Simulation summary

- Cu5MnZn8 (space group C2): r2SCAN ρ × λ (worst axis) 17.0 ×10⁻¹⁶ Ω m², current spin polarization 17 %
- C5TaTi5 (space group C2/m): r2SCAN ρ × λ (worst axis) 20.3 ×10⁻¹⁶ Ω m²